First-principles data

Calculations on Sr3MoN4 (space group Pbca) with r²SCAN yield a CBM effective mass of 1.30 m_e.
Calculations on I12 Rh1 Tb7 (space group R-3, #148) with r2SCAN+rVV10 yield a CBM effective mass of 2.50 m_e.
Calculations on Ag1 B1 Hg2 S4 (space group Pmn21, #31) with r²SCAN yield a CBM effective mass of 0.15 m_e.
With r²SCAN, we obtain for Ca1 F6 Rh1 (space group R-3, #148) a CBM effective mass of 8.50 m_e.
With r²SCAN, we obtain for Cs2Cu3PdF12 (space group R-3m) a CBM effective mass of 3.30 m_e.
Calculations on MgCl2·12H2O (space group P21/c, #14) with r2SCAN+rVV10 yield a CBM effective mass of 0.54 m_e.
Calculations on CuIrF6 (space group P-1) with r²SCAN yield a CBM effective mass of 4.90 m_e.
With r²SCAN, we obtain for Cu1 Li2 Sb1 (space group F-43m, #216) a CBM effective mass of 0.48 m_e.
With r2SCAN+rVV10, we obtain for Ca1 Cl8 Pb1 Sn2 (space group P-1, #2) a CBM effective mass of 1.20 m_e.
With r2SCAN+rVV10, we obtain for Cs4CdCl6 (space group R-3c) a CBM effective mass of 0.52 m_e.
With r²SCAN, we obtain for La1 Na1 O6 Ti2 (space group R3, #146) a CBM effective mass of 1.20 m_e.
Calculations on Cl6 Cs1 Li1 Ti1 (space group P312, #149) with r2SCAN+rVV10 yield a CBM effective mass of 11.00 m_e.